Calculated properties

Cs₂NiP₂S₆ (P2₁/c, No. 14) was studied in r2SCAN+rVV10, where its effective hole mass parallel to b equals 2.3 m_e and its effective hole mass along a direction tilted 4° from the c axis equals 3.2 m_e.
AlPSe₃ (C2/m, No. 12) was studied in r2SCAN+rVV10, where its effective hole mass parallel to b equals 0.20 m_e.